DFT results

Within DFT (r2SCAN), an O atom (bonded to 3 In and 1 Ga; 2.35 Å from the defect) at an O vacancy (charge +2; the missing O was bonded to 1 In and 2 Ga; nearest metals Ga at 1.9 Å, Ga at 2.2 Å, In at 2.7 Å, Ga at 3.2 Å and Zn at 3.5 Å) in amorphous InGaZnO4 of low density (5.24 g/cm³) (remark: not checked against measurements; a learned potential made the glass; without the cell's charged background, about 0.2 eV higher per unit of positive charge; with the core hole its sign may differ) is found to have an O 1s BE shift (initial state only) vs. mean O BE of the defect-free film of 0.49 eV and an initial-state contribution to the O 1s binding energy shift, referenced to the same atom with no defect present of 0.49 eV.